DyOF (R-3m), holes by HSE06 → Seebeck coefficient at 900 K (doping 1e+18 per cm³) 811 μV/K, Seebeck coefficient at 900 K (doping 1e+19 per cm³) 613 μV/K, Seebeck coefficient at 900 K (doping 1e+20 per cm³) 414 μV/K, Seebeck coefficient at 900 K (doping 1e+21 per cm³) 217 μV/K
LaCoTeO6 (P312), absolute temperature 300 K by r²SCAN+U → lattice thermal conductivity within one 100 nm grain (a) 7.0 W/(m K), lattice thermal conductivity within one 100 nm grain (b) 7.0 W/(m K), lattice thermal conductivity within one 100 nm grain (c) 5.5 W/(m K)
SrTiTeO6 (P312), holes by HSE06 + spin-orbit coupling (remark: The holes are so heavy that they may hop rather than move in bands, which the calculation assumes) → highest power factor over relaxation time (300 K) 14 ×10¹⁰ W/(m K² s), highest power factor over relaxation time (600 K) 16 ×10¹⁰ W/(m K² s), highest power factor over relaxation time (900 K) 16 ×10¹⁰ W/(m K² s)
β-vanadium pentoxide, absolute temperature 300 K by r²SCAN+rVV10 → median speed (heat carriers along the best direction) 3.3 km/s, median lifetime (heat carriers along the best direction) 3.6 ps
Li2MoO3(TeO3) (P21/c), absolute temperature 300 K by r2SCAN → median free path (heat carriers) 20 nm, median speed (heat carriers) 2.5 km/s, median lifetime (heat carriers) 6.9 ps
α-molybdenum disilicide (I4/mmm) by HSE06 + spin-orbit coupling → undoped carriers of each sign (300 K) 5.4e+20 per cm³, undoped carriers of each sign (600 K) 5.5e+20 per cm³, undoped carriers of each sign (900 K) 5.6e+20 per cm³
A-type Y2O3 (P-3m1), electrons by HSE06 + spin-orbit coupling → Seebeck coefficient at 300 K (doping 1e+18 per cm³) -523 μV/K, Seebeck coefficient at 300 K (doping 1e+19 per cm³) -326 μV/K, Seebeck coefficient at 300 K (doping 1e+20 per cm³) -146 μV/K, Seebeck coefficient at 300 K (doping 1e+21 per cm³) -54 μV/K
Mg7SiN6 (Ibam), electrons by r²SCAN + spin-orbit coupling → Seebeck coefficient at 900 K (doping 1e+18 per cm³) -476 μV/K, Seebeck coefficient at 900 K (doping 1e+19 per cm³) -282 μV/K, Seebeck coefficient at 900 K (doping 1e+20 per cm³) -115 μV/K